| Compound | Symmetry | Case | Theory | Remark | Effective formation energy at low temperature (stoichiometric crystal) [eV] |
|---|---|---|---|---|---|
| CuAl2 | I4/mcm | added Al atom, having taken the site of one Cu, which it pushed off | RPBE + dilute-defect thermodynamics | not checked against measurements | 1.30 |